Simulation summary

NbNiO<sub>4</sub> (I4<sub>1</sub>md, no. 109) by r2SCAN => heat of formation -2.08 eV/atom
In<sub>4</sub>GeSb<sub>2</sub>Te (I-42m, no. 121) by r2SCAN+rVV10 => heat of formation -0.20 eV/atom
TiCr2Po4 (C2/m) by r2SCAN => heat of formation -0.32 eV/atom
CuGd<sub>3</sub>O<sub>6</sub> (R-3, no. 148) by r2SCAN+U => heat of formation -2.94 eV/atom
Ni2SbTe (P-6m2) by r2SCAN+rVV10 => heat of formation -0.20 eV/atom
Nb<sub>6</sub>KSe<sub>8</sub> (P-3, no. 147) by r2SCAN+rVV10 => heat of formation -1.10 eV/atom
VTaO<sub>4</sub> (I4<sub>1</sub>md, no. 109) by r2SCAN => heat of formation -2.96 eV/atom
Ti8Nb (P6/mmm) by r2SCAN+rVV10 => heat of formation 0.03 eV/atom
Cu<sub>2</sub>SrO<sub>2</sub> (I4<sub>1</sub>/amd, no. 141) by HSE06 => heat of formation -1.44 eV/atom
SnIn<sub>5</sub>Sb<sub>3</sub>Te (P1, no. 1) by r2SCAN+rVV10 => heat of formation -0.20 eV/atom
dysprosium manganite (Pnma, no. 62) by r2SCAN+U => heat of formation -3.07 eV/atom
WTaSe<sub>4</sub> (P-6m2, no. 187) by optB86b-vdW => heat of formation -0.67 eV/atom
Hg<sub>3</sub>K<sub>2</sub>F<sub>8</sub> (C2/m, no. 12) by r2SCAN => heat of formation -2.01 eV/atom
V<sub>3</sub>O<sub>4</sub>F<sub>2</sub> (Pmn2<sub>1</sub>, no. 31) by r2SCAN+U => heat of formation -2.71 eV/atom
MoRh5 (P-62m) by r2SCAN => heat of formation -0.17 eV/atom
CdHg<sub>2</sub>Te<sub>2</sub>S (Imm2, no. 44) by r2SCAN+rVV10 => heat of formation -0.31 eV/atom
Ag2Se (Pnma) by r2SCAN => heat of formation -0.12 eV/atom; vs measured: Ag2Se (P212121): formation enthalpy -9 kcal/mol (298 K)
Al<sub>8</sub>MgCa<sub>3</sub> (R3m, no. 160) by r2SCAN => heat of formation -0.27 eV/atom
SnLa<sub>4</sub>Se<sub>3</sub> (I4/mmm, no. 139) by r2SCAN => heat of formation -1.95 eV/atom
dihafnium selenide (P6<sub>3</sub>/mmc, no. 194) by r2SCAN => heat of formation -0.93 eV/atom
PdBa<sub>2</sub> (Pnma, no. 62) by r2SCAN => heat of formation -0.37 eV/atom
Cu<sub>7</sub>Nb<sub>6</sub> (R-3m, no. 166) by r2SCAN => heat of formation 0.02 eV/atom
CoCu<sub>2</sub>TeO<sub>6</sub> (I2<sub>1</sub>2<sub>1</sub>2<sub>1</sub>, no. 24) by HSE06 => heat of formation -0.99 eV/atom
Ta<sub>2</sub>BaKO<sub>6</sub> (P4/mmm, no. 123) by r2SCAN => heat of formation -3.07 eV/atom